fluorine-assisted abstraction H2O* + F* → HF* + OH* on Ru(0001) precovered with 11.8 F per nm², in-plane cell area 1.02 nm² | r²SCAN+rVV10//rev-vdW-DF2 (remark: the same calculation in rev-vdW-DF2 missed its lab check on clean surfaces' barriers; it binds differently on the clean surface) | change in apparent activation energy relative to the clean surface, both measured from the gas phase: 0.89 eV